Calculated properties

| Compound | System | Method | Remark | Electric quadrupole interaction constant C_Q(⁶⁷Zn) [MHz] |
|---|---|---|---|---|
| low-density amorphous InGaZnO$_4$ (5.24 g/cm³) | Zn atom (bonded to 4 O; 2.45 Å from the defect) at interstitial H (charge +1; as a hydroxyl; nearest metals Zn at 2.5 Å, In at 2.7 Å, Ga at 3.2 Å, Ga at 3.4 Å and Zn at 3.5 Å) | LAK on r²SCAN geometries | such values missed their lab check; a learned potential made the glass | 20.7 |